First-principles data

## pyrite-type ruthenium ditelluride
DFT-r2SCAN results
theoretical minimum direct band gap: 0.404 eV